Computed values

As4 Ba3 Mg2 [No. 12] by HSE06 hybrid DFT → theoretical band-gap energy 0.20 eV
PtAg3Zn4 [P4/mmm] by HSE06 hybrid DFT → theoretical band-gap energy 0.00 eV
V1 Zn2 [No. 191], with the lattice vectors of VCu2 by DFT (PBEsol) → total magnetic moment per atom 0.38 μ_B/atom
Tl3In5S4 [P3m1] by SCAN+rVV10 → E_form -0.41 eV per atom
O7 Pb2 Sb2 [No. 74] by DD-RSH-CAM → theoretical minimum direct energy gap 4.111 eV
Ag4Au2TaNbS8 [P-4m2], -3% biaxial strain in the (001) plane, other dimensions held by SevenNet-0+D3(BJ) (machine-learned potential) → lowest optical phonon frequency at Γ (imaginary shown as negative) -40.99 cm⁻¹
ScAlTa2O8 [P2/m] by DFT (PBEsol) → bulk modulus K 215 GPa
In3 Zr5 [No. 65] by DFT (PBEsol) (remark: without LO-TO splitting) → top zone-centre optical mode 200 cm⁻¹
Ca1 Hf1 O8 V2 [No. 119] by DFT (PBEsol) → n∞ (orientational average) 2.162, extraordinary minus ordinary refractive index 0.224
Ga2 La1 N5 Sc2 [No. 166] by DFT (PBEsol) (remark: doubtful) → average ε∞ 11.01, n∞ (orientational average) 3.317
Ir1 Sn1 Te1 [No. 14] by r2SCAN meta-GGA → d_min(Te–first shell) 2.614 Å, longest Te bond length in the first coordination shell 2.944 Å
Pt1 S5 Se1 Sn2 [No. 156] by r2SCAN+D3(BJ) → theoretical minimum direct energy gap 1.715 eV
Te [No. 76] by DFT-LDA → lowest optical phonon frequency at Γ (imaginary shown as negative) 36.36 cm⁻¹
Cs2TiCl6 [P-3m1] by DFT (PBEsol) → lowest optical phonon frequency at Γ (imaginary shown as negative) 42.13 cm⁻¹, average ε∞ 3.511, n∞ (orientational average) 1.874, extraordinary minus ordinary refractive index -0.017
Ag2 Cu3 Ni1 [No. 164], uniaxial strain ∥ [0001]: -1% by r2SCAN meta-GGA → average Poisson strain 0.302 %
Rb2TlPO4 [Imm2] by r2SCAN+D3(BJ)-ATM (remark: without LO-TO splitting) → top zone-centre optical mode 1020 cm⁻¹